## PbSnTeSe (P21/m)
r2SCAN meta-GGA results
lattice constant a: 7.677 Å
lattice constant b: 4.438 Å
lattice constant c: 7.706 Å
density: 7.145 g/cm³
mean distance to the nearest neighbour: 3.055 Å
β of the conventional cell: 109.5 °

## MnSiO3 (No. 51), on the lattice of CuSiO3
rVV10 results
largest spin moment on one atom: 4.162 μB

## ScIrCoIn (F-43m)
HSE06 hybrid DFT results
density of states within about 0.2 eV of the Fermi level: 0.144 states/eV per atom
shear modulus (Hill average): 94.11 GPa
Young's modulus (Hill average): 238.3 GPa
elastic constant C11: 262.5 GPa
elastic constant C12: 123.5 GPa
elastic constant C44: 115.3 GPa

## Cs2RbTlCl4 (I4/mmm), +2% uniaxial strain along [001], other dimensions held
PET-OMAD-S (machine-learned potential) results
energy relative to the unstrained cell: 1.594 meV/atom
uniaxial stress, positive in tension: 0.644 GPa